Simulation summary

Q: What does DFT (r2SCAN) give for BaVS3 [Pnma]?
A: The magnetic moment is 0.2 μB per atom.

Task: estimate the DFT (r2SCAN) result for Ba4GaPd [C2/c, #15].
Answer: number of 5p electrons per barium atom in filled states 6.0, normalized first moment of the occupied Ba 5p projected density of states about E_F -14.42 eV, number of 4d electrons per palladium atom in filled states 9.7, normalized first moment of the occupied Pd 4d projected density of states about E_F -2.82 eV, number of 4s electrons per gallium atom in filled states 1.7 and normalized first moment of the occupied Ga 4s projected density of states about E_F -5.43 eV

Q: What does DFT (r2SCAN) give for AgGe4Ir3Sr2 [P-4m2, #115]?
A: The σ_abs/V for a small spherical nanoparticle in water at λ = 400–700 nm is 29 μm²/μm³ and the σ_abs/V for a small spherical nanoparticle in water at λ = 700–1350 nm is 4.6 μm²/μm³.

Q: What does r2SCAN+rVV10 give for La2ScTe6Y3 [C2/m, #12]?
A: The average La Bader charge is 1.42 e, the average Y Bader charge is 1.65 e, the average Sc Bader charge is 1.52 e and the average Te Bader charge is -1.55 e.

Task: estimate the DFT (r2SCAN) result for MnZr [Fd-3m, #227].
Answer: number of 4d electrons per zirconium atom in filled states 3.1, normalized first moment of the occupied Zr 4d projected density of states about E_F -1.53 eV, number of 3d electrons per manganese atom in filled states 5.6 and normalized first moment of the occupied Mn 3d projected density of states about E_F -2.87 eV

Task: estimate the DFT (r2SCAN) result for CuMnOSe [P4/nmm, #129].
Answer: electric field gradient V_zz at Se -1.91 ×10²¹ V/m² and asymmetry parameter η of the Se EFG tensor 0.22

Q: What does DFT (r2SCAN) give for Pd12GaSn3 [P4/mmm]?
A: The nearest-neighbour Pd–Ga distance is 2.73 Å, the NN Pd–Pd separation is 2.73 Å and the nearest-neighbour Pd–Sn distance is 2.81 Å.

Task: estimate the DFT (r2SCAN) result for Fe3HfTi2 [P4/mmm, #123].
Answer: magnitude of the Ti quadrupole coupling constant 0.703 MHz and max. NQR freq. (Ti) 0.151 MHz